First-principles data

When NpInRb₂Cl₆ in P2₁/c is calculated with r²SCAN+U, the Np 5f PDOS per atom integrated over occupied states is 4.2, the DOS-weighted average of E − E_VBM over occupied Np 5f states is -0.39 eV, the Cl 3p PDOS per atom integrated over occupied states is 5.5 and the DOS-weighted average of E − E_VBM over occupied Cl 3p states is -3.24 eV.

We ran r2SCAN on PtV₆Sb in Pm3̄ and found that its maximum local spin magnetic moment μ_spin within a sphere is 0.86 μ_B.

We ran r²SCAN+rVV10 on AlKGeSe₃ in P2₁/m and found that its principal component of the electric field gradient at the potassium site is -1.66 ×10²¹ V/m², its quadrupole asymmetry parameter for potassium is 0.23, its absolute value of eQV_zz/h at the potassium nucleus is 2.42 MHz, its highest nuclear quadrupole resonance frequency of potassium is 1.22 MHz, its principal component of the electric field gradient at the aluminum site is 0.28 ×10²¹ V/m² and its quadrupole asymmetry parameter for aluminum is 0.58.

When YMg2MnH8 in P-3m1 is calculated with r2SCAN, the formation enthalpy is -0.40 eV atom⁻¹.

When MnOHBr in C2/m is calculated with r²SCAN+U+rVV10, the absolute value of eQV_zz/h at the oxygen nucleus is 6.77 MHz, the highest nuclear quadrupole resonance frequency of oxygen is 2.02 MHz, the principal component of the electric field gradient at the hydrogen site is 4.21 ×10²¹ V/m², the quadrupole asymmetry parameter for hydrogen is 0.01, the absolute value of eQV_zz/h at the hydrogen nucleus is 0.291 MHz and the highest nuclear quadrupole resonance frequency of hydrogen is 0.219 MHz.

When SnTiSe₄ in P2/m is calculated with r²SCAN+rVV10, the principal component of the electric field gradient at the titanium site is -1.04 ×10²¹ V/m², the quadrupole asymmetry parameter for titanium is 0.08, the absolute value of eQV_zz/h at the titanium nucleus is 6.18 MHz, the highest nuclear quadrupole resonance frequency of titanium is 1.32 MHz, the principal component of the electric field gradient at the tin site is 5.17 ×10²¹ V/m² and the quadrupole asymmetry parameter for tin is 0.34.

We ran r²SCAN+rVV10 on SnCuGdTe₃ in Cmcm and found that its principal component of the electric field gradient at the gadolinium site is -5.16 ×10²¹ V/m², its quadrupole asymmetry parameter for gadolinium is 0.08, its absolute value of eQV_zz/h at the gadolinium nucleus is 158 MHz, its highest nuclear quadrupole resonance frequency of gadolinium is 79.3 MHz, its principal component of the electric field gradient at the copper site is 0.53 ×10²¹ V/m² and its quadrupole asymmetry parameter for copper is 0.29.

When Y5Ni2As in I4/mcm is calculated with r2SCAN, the average Bader volume of Y is 18.6 Å3, the average Bader volume of Ni is 27.4 Å3 and the average Bader volume of As is 35.0 Å3.

When Sc3PtGa3Ge2 in P-62m is calculated with r2SCAN, the Re εr at 633 nm wavelength is 13 and the absorptive part ε2 of the complex permittivity for 633 nm light is 23.

When Ca6Sn2NF in Fm-3m is calculated with r2SCAN, the electron density-of-states effective mass is 0.32 m₀, the Nc at room temperature is 4.5e+18 cm^-3, the energy of the next conduction band above the lowest one is 0.00 eV, the effective mass (holes) is 0.13 m₀, the valence band DOS mass is 0.49 m₀ and the valence-band effective DOS at room temperature is 8.7e+18 cm^-3.

We ran r2SCAN on PdSbSe in P2₁3 and found that its imaginary part of the interband dielectric function at 0.5 eV is 84, its imaginary part of the interband dielectric function at 0.75 eV is 39, its imaginary part of the interband dielectric function at 1 eV is 22, its imaginary part of the interband dielectric function at 1.25 eV is 20, its imaginary part of the interband dielectric function at 1.5 eV is 23 and its imaginary part of the interband dielectric function at 2 eV is 15.

When NpSr₂O₄ in Pbam is calculated with r²SCAN+U, the Np 6d PDOS per atom integrated over occupied states is 1.5, the DOS-weighted average of E − E_VBM over occupied Np 6d states is -3.77 eV, the Np 5f PDOS per atom integrated over occupied states is 3.8, the DOS-weighted average of E − E_VBM over occupied Np 5f states is -0.93 eV, the O 2p PDOS per atom integrated over occupied states is 5.0 and the DOS-weighted average of E − E_VBM over occupied O 2p states is -3.03 eV.

When LaAg2O4 in C2/c is calculated with r2SCAN, the hole eff. mass (22° from ab-plane normal) is 9.4 m₀, the hole eff. mass (b direction) is 11 m₀ and the hole mass along an axis tilted 3° from [101̄] is 24 m₀.

We ran r²SCAN+rVV10 on Sn₂AgBaSe₆ in C2/c and found that its N(EF) including spin-orbit coupling is 0.30 per eV per atom.

We ran r2SCAN on Pt₃RuLa₂P₄ in P4̄m2 and found that its d ln M/d ln V is 4.77 and its bulk modulus B is 153 GPa.

When ZnCo₂Nb in P4/mmm is calculated with r2SCAN, the V/N is 13.2 Å³/atom.